Simulation summary

[ωB97M-V/C-PCM//B3LYP-D4] Hf–N bond-breaking reaction of Hf(OH)3-NHHf(OH)3 (a cluster representing an oxidized hafnium nitride surface) with F⁻ in water, microsolvated by 3 extra waters, 1 mol/L etchant, metal binds the entering ligand first (remark: this method missed its lab check; the change with temperature is unreliable; the metal has fewer neighbors than in many solids, so may react far more easily than its film; the metal may hold too few waters; ωB97M-V's barriers on metals are below measured ones; forms with a further bridge, which can be much lower, were left out): log10 of the per-bond transition state theory rate in s⁻¹ at 80 °C in 1 M etchant = -1.7
[PBE0-D3(BJ)/SMD//B3LYP-D4] H2O2-driven Ge–Si bond oxidation involving H3O⁺ in aqueous medium for a cluster mimicking SiGe (GeH2(SiH3)-SiH3), 3 additional explicit water molecules, 1 M preassociated etchant, single-step oxidation (remark: this method missed its lab check; the change with temperature is unreliable; ωB97M-V's barriers for Ge and SiGe are far above those from measured etch rates): common logarithm of the transition-state theory (TST) rate per bond per second with 1 molar pre-associated etchant at 80 °C = -6.4
[LC-ωPBE-D3(BJ)/SMD//B3LYP-D4] the aqueous oxidation of the Si-C bond of SiF3-CH3 (a cluster model of a low-k organosilicate) by H2O2, 3 further explicit waters, etchant at 1 mol/L, multistep oxidation (remark: this method missed its lab check; the change with temperature is unreliable): log10 of the per-bond transition state theory rate in s⁻¹ at 80 °C in 1 M etchant = -12.7
[ωB97M-V/C-PCM//B3LYP-D4] acid hydrolysis of the Hf–N bond by aqueous H3O⁺ in the Hf(OH)3-NH2 cluster model of an oxidized hafnium nitride surface, reactants plus 3 explicit H2O, etchant conc. 1 M, hydrolysis route (remark: this method missed its lab check; the change with temperature is unreliable; the metal has fewer neighbors than in many solids, so may react far more easily than its film; the metal may hold too few waters; ωB97M-V's barriers on metals are below measured ones): log10 of the per-bond transition state theory rate in s⁻¹ at 80 °C in 1 M etchant = 2.6, log10 of the per-bond transition state theory rate in s⁻¹ at 160 °C in 1 M etchant = 4.5
[r2SCAN-D4/SMD//B3LYP-D4] aqueous acid attack by H3O⁺ on cluster-modeled SiO2 (Si(OH)3-OSi(OH)3) with hydrolytic Si-O bond rupture, associative attack at 1 molar etchant, with 4 more water molecules included explicitly (remark: this method missed its lab check; the change with temperature is unreliable; probably too high, as the hydronium must stay beside the bond): log10 of the per-bond transition state theory rate in s⁻¹ at 80 °C in 1 M etchant = -0.3, log10 of the per-bond transition state theory rate in s⁻¹ at 160 °C in 1 M etchant = 0.1
[LC-ωPBE-D3(BJ)/SMD//B3LYP-D4] the aqueous cleavage of the Ti-N bond of Ti(OH)3-NHTi(OH)3 (a cluster model of the oxidised surface of a nitride of Ti) by H2SO4, 3 further explicit waters, etchant at 1 mol/L, its parts already together, a path on which the metal first binds the new group (remark: this method missed its lab check; the change with temperature is unreliable; rough, as its top isn't a saddle; the metal has fewer neighbors than in many solids, so may react far more easily than its film; the metal may hold too few waters; ωB97M-V's barriers on metals are below measured ones; forms with a further bridge, which can be much lower, were left out): common logarithm of the transition-state theory (TST) rate per bond per second with 1 molar pre-associated etchant at 80 °C = 6.6, common logarithm of the transition-state theory (TST) rate per bond per second with 1 molar pre-associated etchant at 160 °C = 8.0
[PBE0-D3(BJ)/SMD//B3LYP-D4] reaction of HF with Ga(OH)F(H2O)–OGa(OH)2(H2O) (model compound for Ga2O3) that cleaves the Ga–O linkage in aqueous solution, microsolvated by 3 extra waters, 1 mol/L etchant, metal binds the entering ligand first (remark: this method missed its lab check; the change with temperature is unreliable; the metal has fewer neighbors than in many solids, so may react far more easily than its film; the metal may hold too few waters; ωB97M-V's barriers on metals are below measured ones; forms with a further bridge, which can be much lower, were left out): log10 of the per-bond transition state theory rate in s⁻¹ at 80 °C in 1 M etchant = 7.8
[PBE0-D3(BJ)/SMD//B3LYP-D4] the aqueous cleavage of the Ge-O bond of GeH3-OH by H2O2 (keeping its O-O bond), 3 further explicit waters, etchant at 1 mol/L, associative path (remark: this method missed its lab check; the change with temperature is unreliable): log10 of the per-bond transition state theory rate in s⁻¹ at 80 °C in 1 M etchant = -0.6
[ωB97M-V/C-PCM//B3LYP-D4] Ti–O bond cleavage in the titanium silicate cluster model Ti(OH)3–OSi(OH)3 by aqueous H2O2 with the reagent's O–O bond left intact, microsolvated by 3 extra waters, 1 mol/L etchant, metal binds the entering ligand first (remark: this method missed its lab check; the change with temperature is unreliable; a lower path may exist; the metal has fewer neighbors than in many solids, so may react far more easily than its film; the metal may hold too few waters; ωB97M-V's barriers on metals are below measured ones; forms with a further bridge, which can be much lower, were left out): log10 of the per-bond transition state theory rate in s⁻¹ at 80 °C in 1 M etchant = 4.9
[PBE0-D3(BJ)/SMD//B3LYP-D4] aqueous reaction of water with the SiO2 model cluster SiF3-OSiF3 that breaks the Si–O bond, associative route in pure H₂O, 3 explicit waters in addition to the reactants (remark: this method missed its lab check; the change with temperature is unreliable): log10(k_Eyring/s⁻¹) per bond at 80 °C in pure water = 8.0, log10(k_Eyring/s⁻¹) per bond at 160 °C in pure water = 7.4
[PBE0-D3(BJ)/SMD//B3LYP-D4] the aqueous cleavage of the Ge-N bond of Ge(OH)3-NHGe(OH)3 (a cluster model of the oxidised surface of a nitride of Ge) by H2O2 (keeping its O-O bond), 3 further explicit waters, etchant at 1 mol/L, associative path (remark: this method missed its lab check; the change with temperature is unreliable): log10 of the per-bond transition state theory rate in s⁻¹ at 80 °C in 1 M etchant = 3.5
[ωB97M-V/C-PCM//B3LYP-D4] the aqueous cleavage of the B-O bond of [B(OH)F2-OSiH3]⁻ (a cluster model of borosilicate glass) by F⁻, 3 further explicit waters, etchant at 1 mol/L, dissociative path (remark: this method missed its lab check; the change with temperature is unreliable; continuum solvation is poor at so high a charge): log10 of the per-bond transition state theory rate in s⁻¹ at 80 °C in 1 M etchant = -8.3
[ωB97M-V/C-PCM//B3LYP-D4] aqueous Si-Si cleavage reaction between H3PO4 and the Si(OH)3-SiH3 cluster model of silicon, associative attack at 1 molar etchant, with 3 more water molecules included explicitly (remark: this method missed its lab check; the change with temperature is unreliable): log10 of the per-bond transition state theory rate in s⁻¹ at 80 °C in 1 M etchant = -3.9, log10 of the per-bond transition state theory rate in s⁻¹ at 160 °C in 1 M etchant = -2.8
[r2SCAN-D4/SMD//B3LYP-D4] the aqueous cleavage of the Si-O bond of SiH3-OSiH3 (a cluster model of hydrogen silsesquioxane) by OH⁻, 3 further explicit waters, etchant at 1 mol/L, associative path (remark: this method missed its lab check; the change with temperature is unreliable; rough, as its top isn't a saddle): log10 of the per-bond transition state theory rate in s⁻¹ at 80 °C in 1 M etchant = 6.3
[LC-ωPBE-D3(BJ)/SMD//B3LYP-D4] the aqueous cleavage of the Si-N bond of Si(NH2)(OH)2-N(SiH3)2 (a cluster model of silicon nitride) by H3PO4, 3 further explicit waters, etchant at 1 mol/L, associative path (remark: this method missed its lab check; the change with temperature is unreliable; probably overstates the barrier, as another protonated group would leave first; ωB97M-V's Si-N barriers are far below those from measured etch rates): log10 of the per-bond transition state theory rate in s⁻¹ at 80 °C in 1 M etchant = 6.2, log10 of the per-bond transition state theory rate in s⁻¹ at 160 °C in 1 M etchant = 6.8
[LC-ωPBE-D3(BJ)/SMD//B3LYP-D4] HF2⁻-mediated Si–N bond breaking in the Si(NH2)2F-NHSiH3 cluster model of silicon nitride in water, associative attack at 1 molar etchant, with 4 more water molecules included explicitly (remark: this method missed its lab check; the change with temperature is unreliable; probably overstates the barrier, as another protonated group would leave first; another path, with a much lower barrier, may be taken instead; ωB97M-V's Si-N barriers are far below those from measured etch rates): log10 of the per-bond transition state theory rate in s⁻¹ at 80 °C in 1 M etchant = 5.4
[LC-ωPBE-D3(BJ)/SMD//B3LYP-D4] water-only wet etch step on an oxidized Hf nitride surface (cluster Hf(OH)3-NH2, Hf-N bond hydrolyzed), neat H₂O, hydrolytic route, 3 added explicit H₂O (remark: this method missed its lab check; the change with temperature is unreliable; the metal has fewer neighbors than in many solids, so may react far more easily than its film; the metal may hold too few waters; ωB97M-V's barriers on metals are below measured ones): log10(k_Eyring/s⁻¹) per bond at 80 °C in pure water = 4.2, log10(k_Eyring/s⁻¹) per bond at 160 °C in pure water = 5.7
[LC-ωPBE-D3(BJ)/SMD//B3LYP-D4] In–O bond cleavage in In(OH)2(H2O)-OIn(OH)2(H2O) (a cluster model of In2O3) by HF together with H3O⁺ in aqueous solution, reactants plus 3 explicit H2O, preformed etchant complex conc. 1 M, incoming group attaches to the metal first (remark: this method missed its lab check; the change with temperature is unreliable; the metal has fewer neighbors than in many solids, so may react far more easily than its film; the metal may hold too few waters; ωB97M-V's barriers on metals are below measured ones; forms with a further bridge, which can be much lower, were left out): common logarithm of the transition-state theory (TST) rate per bond per second with 1 molar pre-associated etchant at 80 °C = 3.4
[ωB97M-V/C-PCM//B3LYP-D4] Si-F hydrolysis of Si(OSiH3)2(OH)-F (fluorinated SiO2 cluster model, aqueous, HF-assisted), associative attack at 1 molar etchant, with 3 more water molecules included explicitly (remark: this method missed its lab check; the change with temperature is unreliable): log10 of the per-bond transition state theory rate in s⁻¹ at 80 °C in 1 M etchant = -2.0
[r2SCAN-D4/SMD//B3LYP-D4] the aqueous cleavage of the Ga-O bond of Ga(OH)2(H2O)-OZn(OH)(H2O)2 (a cluster model of an oxide of In, Ga, Zn or Sn, such as IGZO or ITO) by F⁻, 3 further explicit waters, etchant at 1 mol/L, a path on which the metal first binds the new group (remark: this method missed its lab check; the change with temperature is unreliable; the metal has fewer neighbors than in many solids, so may react far more easily than its film; the metal may hold too few waters; ωB97M-V's barriers on metals are below measured ones; forms with a further bridge, which can be much lower, were left out): log10 of the per-bond transition state theory rate in s⁻¹ at 80 °C in 1 M etchant = 8.8
[PBE0-D3(BJ)/SMD//B3LYP-D4] reaction of H3PO4 with AlF2(H2O)–OAl(OH)2(H2O) (model compound for Al2O3) that cleaves the Al–O linkage in aqueous solution, microsolvated by 3 extra waters, 1 mol/L etchant, metal binds the entering ligand first (remark: this method missed its lab check; the change with temperature is unreliable; the metal has fewer neighbors than in many solids, so may react far more easily than its film; the metal may hold too few waters; ωB97M-V's barriers on metals are below measured ones; forms with a further bridge, which can be much lower, were left out): log10 of the per-bond transition state theory rate in s⁻¹ at 80 °C in 1 M etchant = 8.3, log10 of the per-bond transition state theory rate in s⁻¹ at 160 °C in 1 M etchant = 9.1
[LC-ωPBE-D3(BJ)/SMD//B3LYP-D4] aqueous-phase oxidation of GaCl2(H2O)-AsH2 (a model cluster for GaAs) with H2O2 at the Ga-As bond, stepwise oxidative pathway, 1 M etchant, 3 added explicit waters (remark: this method missed its lab check; the change with temperature is unreliable; B3LYP-D4 and ωB97M-V disagree, so the saddle may be misplaced; the metal has fewer neighbors than in many solids, so may react far more easily than its film; the metal may hold too few waters; ωB97M-V's barriers on metals are below measured ones): log10 of the per-bond transition state theory rate in s⁻¹ at 80 °C in 1 M etchant = -6.5
[ωB97M-V/C-PCM//B3LYP-D4] aqueous Si(NHSiH3)(OSiH3)(OH)-OSiH3 + HF reaction (Si–O cleavage, silicon oxynitride cluster model), associative attack at 1 molar etchant, with 3 more water molecules included explicitly (remark: this method missed its lab check; the change with temperature is unreliable): log10 of the per-bond transition state theory rate in s⁻¹ at 80 °C in 1 M etchant = 1.6
[r2SCAN-D4/SMD//B3LYP-D4] Si–Ge bond cleavage in SiH2(OH)-GeH3 (a cluster model of SiGe) by F⁻ in aqueous solution, associative attack at 1 molar etchant, with 3 more water molecules included explicitly (remark: this method missed its lab check; the change with temperature is unreliable; rough, as its top isn't a saddle; ωB97M-V's barriers for Ge and SiGe are far above those from measured etch rates): log10 of the per-bond transition state theory rate in s⁻¹ at 80 °C in 1 M etchant = 4.9
[PBE0-D3(BJ)/SMD//B3LYP-D4] oxidation of the Si-Si bond in the SiGe cluster model Si(GeH3)2(OH)-SiH3 by aqueous H2O2, stepwise oxidative pathway, 1 M etchant, 3 added explicit waters (remark: this method missed its lab check; the change with temperature is unreliable): log10 of the per-bond transition state theory rate in s⁻¹ at 80 °C in 1 M etchant = -3.2
[r2SCAN-D4/SMD//B3LYP-D4] silicon nitride wet-etch step in which water, aided by H3PO4, cleaves the Si-N bond of the model cluster Si(NHSiH3)(NH2)2-NH2 in aqueous solution, associative attack at 1 molar etchant, with 3 more water molecules included explicitly (remark: this method missed its lab check; the change with temperature is unreliable; ωB97M-V's Si-N barriers are far below those from measured etch rates): log10 of the per-bond transition state theory rate in s⁻¹ at 80 °C in 1 M etchant = 8.7, log10 of the per-bond transition state theory rate in s⁻¹ at 160 °C in 1 M etchant = 8.9
[r2SCAN-D4/SMD//B3LYP-D4] V–O bond cleavage in VO(OH)2-OVO(OH)2 (a cluster model of V2O5) by HF together with H3O⁺ in aqueous solution, reactants plus 3 explicit H2O, preformed etchant complex conc. 1 M, incoming group attaches to the metal first (remark: this method missed its lab check; the change with temperature is unreliable; the metal has fewer neighbors than in many solids, so may react far more easily than its film; the metal may hold too few waters; ωB97M-V's barriers on metals are below measured ones; forms with a further bridge, which can be much lower, were left out): common logarithm of the transition-state theory (TST) rate per bond per second with 1 molar pre-associated etchant at 80 °C = 3.7
[LC-ωPBE-D3(BJ)/SMD//B3LYP-D4] reaction of H3PO4 with GeH2(SiH3)–SiH3 (model compound for SiGe) that cleaves the Ge–Si linkage in aqueous solution, 3 extra explicit H2O, [etchant] = 1 M, direct route, no adduct (remark: this method missed its lab check; the change with temperature is unreliable; ωB97M-V's barriers for Ge and SiGe are far above those from measured etch rates): log10 of the per-bond transition state theory rate in s⁻¹ at 80 °C in 1 M etchant = -17.0, log10 of the per-bond transition state theory rate in s⁻¹ at 160 °C in 1 M etchant = -13.3
[LC-ωPBE-D3(BJ)/SMD//B3LYP-D4] Si-F hydrolysis of Si(OSiH3)3-F (fluorinated SiO2 cluster model, aqueous, HF-assisted), associative attack at 1 molar etchant, with 3 more water molecules included explicitly (remark: this method missed its lab check; the change with temperature is unreliable): log10 of the per-bond transition state theory rate in s⁻¹ at 80 °C in 1 M etchant = -1.2
[ωB97M-V/C-PCM//B3LYP-D4] splitting of Si(OH)3–CH3 (a cluster mimicking low-k organosilica) at the Si–C bond by HF2⁻ under aqueous conditions, associative attack at 1 molar etchant, with 3 more water molecules included explicitly (remark: this method missed its lab check; the change with temperature is unreliable; B3LYP-D4 and ωB97M-V disagree, so the saddle may be misplaced): log10 of the per-bond transition state theory rate in s⁻¹ at 80 °C in 1 M etchant = -11.9
[ωB97M-V/C-PCM//B3LYP-D4] aqueous oxidation of the Si-Si bond of SiH2(OH)-Si(SiH3)(GeH3)2 (a cluster model of SiGe) by HO2⁻, stepwise oxidative pathway, 1 M etchant, 3 added explicit waters (remark: this method missed its lab check; the change with temperature is unreliable): log10 of the per-bond transition state theory rate in s⁻¹ at 80 °C in 1 M etchant = 8.8
[PBE0-D3(BJ)/SMD//B3LYP-D4] OH⁻-mediated Si–N bond breaking in the Si(NH2)2F-N(SiH3)2 cluster model of silicon nitride in water, associative attack at 1 molar etchant, with 3 more water molecules included explicitly (remark: this method missed its lab check; the change with temperature is unreliable; probably overstates the barrier, as another protonated group would leave first; ωB97M-V's Si-N barriers are far below those from measured etch rates): log10 of the per-bond transition state theory rate in s⁻¹ at 80 °C in 1 M etchant = 3.1